| Formula | Space group | Theory | Result |
|---|---|---|---|
| NbFe2Ni9 | P4/mmm | r²SCAN | 4d-projected electron count per Nb site in the occupied bands 4.4; occupied Nb 4d band centre relative to E_F -3.68 eV; 3d-projected electron count per Fe site in the occupied bands 6.5; occupied Fe 3d band centre relative to E_F -3.91 eV; 3d-projected electron count per Ni site in the occupied bands 8.8; occupied Ni 3d band centre relative to E_F -2.41 eV |
| MgMnO₇P₂ | P-1, triclinic | r2SCAN+U | 3d-projected electron count per Mn site in the occupied bands 5.2; DOS-weighted average of E − E_VBM over occupied Mn 3d states -2.23 eV; 3p-projected electron count per P site in the occupied bands 1.1; DOS-weighted average of E − E_VBM over occupied P 3p states -6.61 eV; 2p-projected electron count per O site in the occupied bands 5.1; DOS-weighted average of E − E_VBM over occupied O 2p states -4.14 eV |